Task: estimate the DFT (PBEsol) result for the (110) surface plane of Rh-Cu-Zn compound RhCu₄Zn₅ (P4/mmm, no. 123) (6.3 Å thick film).
Answer: calculated VBM–CBM gap 0.0 eV